crystal, method, remark, result
"CdSnP2 (110)/InGaAs2 (112) [zincblende (110)] interface, coincidence cell 2", r2SCAN+rVV10, -, work of separation 1.55 J/m^2; shortest cross-interface distance d_min 2.35 Å; interface dipole energy 0.11 eV
WP2 (010)/TiAl (101) interface, r2SCAN+rVV10, -, work of separation 2.81 J/m^2; shortest film–substrate distance 2.31 Å; ΔΦ (WP2 relative to TiAl) 0.66 eV
SiO2 (110) (I-42d)/ferroelectric orthorhombic ZrO2 (100) interface, r2SCAN+rVV10, -, work of separation 3.12 J/m^2; shortest film–substrate distance 1.64 Å; interface dipole potential 1.40 eV
LaMg3 (100)/PaAs (100) interface, r2SCAN+rVV10, -, work of separation 1.40 J/m^2; shortest film–substrate distance 2.72 Å; ΔΦ (LaMg3 relative to PaAs) -0.09 eV
P4/nmm HfSiS(001) on P63/mmc CaIn2P2(0001), r2SCAN+rVV10, this method failed a lab check: work of separation, work of separation 1.05 J/m^2
Pt (111)/ZnWO4 (010) interface, r2SCAN+rVV10, this method failed a lab check: work of separation, work of separation 0.84 J/m^2
Ia-3 Mg3P2(110) on F-43m ZnTe(110), r2SCAN+rVV10, -, work of separation 1.23 J/m^2; shortest film–substrate distance 2.33 Å; interface dipole potential -0.63 eV
P63/mmc Cd(0001) on Pca21 HfO2(100), r2SCAN+rVV10, this method failed a lab check: work of separation, work of separation 0.51 J/m^2
BAs (111)B/BaAu2P4 (011) interface, r2SCAN+rVV10, -, work of separation 1.59 J/m^2; shortest film–substrate distance 1.84 Å; interface dipole potential 0.08 eV
Cu (111) bonded to SrF2 (110), r2SCAN+rVV10, this method failed a lab check: a work of adhesion's change between two substrates, "work of separation 0.43 J/m^2; effective work of adhesion min(W_sep, 2γ_metal) 0.43 J/m^2; equilibrium wetting angle θ_eq 140 degrees"
PtGe2 (101)/CdZnTe2 (001) [zincblende (100)] interface, r2SCAN+rVV10, this method failed a lab check: work of separation, work of separation 0.85 J/m^2
Ag (111)/Ta2N (0001) interface, r2SCAN+rVV10, -, work of separation 3.24 J/m^2; shortest film–substrate distance 2.70 Å; ΔΦ (Ag relative to Ta2N) -0.46 eV